First-principles data

Within GGA-PBE, Mn3IrN [Pm-3m] (remark: doubtful) is found to have an electronic DOS in a window of about ±0.2 eV centered on the Fermi energy of 1.283 states/eV per atom.